Computed values

## wurtzite AlN (P6$_{3}$mc, No. 186), B-on-Al substitution adjacent to a vacancy on the Al sublattice (B$_{Al}$–V$_{Al}$), q = -3, point group C1
PBEsol at r²SCAN's lattice results
remark: the structure may be metastable in r2SCAN
bond length B-N (the shortest at the defect): 1.516 Å